Computed values

* Mn6FePd [Pm-3, #200]: PBE (remark: not the ground state) density 8.866 g/cm³, mean distance to the nearest neighbour 2.219 Å, lattice constant a 4.516 Å, mean distance from the Pd site to its 12 nearest neighbours 2.557 Å
* CuBiS3 [R3c, #161], external pressure of 6 GPa: PBEsol density 6.771 g/cm³, mean distance to the nearest neighbour 2.387 Å, shortest distance from Bi to another atom 2.762 Å
* TaNb3Mo2C3 [P3m1, #156]: r²SCAN density 9.394 g/cm³, mean distance to the nearest neighbour 2.160 Å, lattice constant a 3.109 Å, lattice constant c 14.52 Å, mean distance from the Ta site to its 3 nearest neighbours 2.177 Å
* rocksalt ytterbium(II) telluride: PBE density 7.802 g/cm³
* MgBa6Sc [P-6m2, #187]: PBE density 3.728 g/cm³, mean distance to the nearest neighbour 4.021 Å, lattice constant a 8.319 Å, lattice constant c 6.638 Å, mean distance from the Mg site to its 12 nearest neighbours 4.105 Å
* cubic perovskite lanthanum aluminium oxide, biaxially strained by +1.5% in the (110) plane: PBEsol density 6.479 g/cm³, mean distance to the nearest neighbour 2.047 Å, shortest distance from La to its first shell of neighbours 2.646 Å, longest distance from La to its first shell of neighbours 2.707 Å, strain normal to the (110) plane -0.781 % [experiment: unstrained LaAlO3 (rhombohedral perovskite, R-3c): density 6.51 g/cm³]
* ZrHfS4 [P-4m2, #115]: PBE density 5.338 g/cm³, mean distance to the nearest neighbour 2.541 Å, lattice constant a 4.395 Å, lattice constant c 6.408 Å, mean distance from the S site to its 2 nearest neighbours 2.541 Å
* KInSTe [Pmm2, #25]: r²SCAN density 3.530 g/cm³, mean distance to the nearest neighbour 2.730 Å, lattice constant a 4.146 Å, lattice constant b 4.498 Å, lattice constant c 7.911 Å, mean distance from the In site to its 4 nearest neighbours 2.661 Å
* antifluorite K2ReBr6 [Fm-3m], -1.2% biaxial strain in the (001) plane: r²SCAN (remark: not the ground state) density 4.380 g/cm³, mean distance to the nearest neighbour 2.770 Å, shortest distance from Br to its first shell of neighbours 2.515 Å, longest distance from Br to its first shell of neighbours 2.523 Å, strain normal to the (001) plane 1.202 % [experiment: unstrained K2ReBr6 (J1_1 type, Fm-3m): density 4.4 g/cm³ (X-ray density)]
* BaTiS2H2 [Pmm2, #25]: PBE density 4.506 g/cm³, mean distance to the nearest neighbour 2.189 Å, lattice constant a 3.609 Å, lattice constant b 3.680 Å, lattice constant c 6.974 Å, mean distance from the S site to its first shell of neighbours 2.690 Å
* CdMn3Te4 [P-3m1], spins alternating (10-10) planes: PBE density 6.487 g/cm³, mean distance to the nearest neighbour 2.890 Å
* CsCl-type InRh [Pm-3m]: PBEsol density 11.14 g/cm³, mean distance to the nearest neighbour 2.763 Å, lattice constant a 3.190 Å, mean distance from the In site to its 8 nearest neighbours 2.763 Å [experiment: a = 3.2 Å (CsCl type (B2))]
* HfWCrC3 [P3m1]: PBE density 11.79 g/cm³, mean distance to the nearest neighbour 2.164 Å, lattice constant a 3.145 Å, lattice constant c 7.405 Å, mean distance from the Cr site to its 6 nearest neighbours 2.128 Å
* Sn2SSe3 [P3m1, #156]: PBE+D3(BJ) density 5.913 g/cm³, mean distance to the nearest neighbour 2.758 Å, lattice constant a 3.779 Å, lattice constant c 11.50 Å, mean distance from the Sn site to its 6 nearest neighbours 2.774 Å
* NiTa2 [Fm-3m, #225], uniaxial [001] strain of +0.8%: PBEsol density 13.67 g/cm³, mean distance to the nearest neighbour 2.550 Å, shortest distance from Ta to its first shell of neighbours 2.550 Å, longest distance from Ta to its first shell of neighbours 2.550 Å, mean transverse strain -0.290 %
* MgTiAgTl [F-43m, #216]: PBE density 8.111 g/cm³, mean distance to the nearest neighbour 2.946 Å, lattice constant a 6.803 Å, mean distance from the Ti site to its 8 nearest neighbours 2.946 Å